Simulation summary

vdW-DF2 gives HfS₃Se₃TiZr in Cm, monoclinic (remark: doubtful: it includes the strain energy of another functional's geometry) an energy of mixing from HfZr2S3Se3 and HfTi2S3Se3 in the Cm structure of 5.295 meV/atom.